Simulation summary

When an O atom (bonded to 3 In and 1 Zn; 2.66 Å from the defect) at an O vacancy holding one H (charge +1; as H on metal; the missing O was bonded to 2 Ga and 1 Zn; nearest metals Ga at 1.8 Å, Ga at 2.0 Å, Zn at 2.7 Å, Zn at 2.9 Å and Zn at 3.2 Å) in a-InGaZnO4 model prepared by cooling at 3 K/ps is calculated with HSE06 on r2SCAN geometries (remark: such values missed their lab check; a learned potential made the glass), the quadrupole coupling C_Q of ¹⁷O is -1.57 MHz.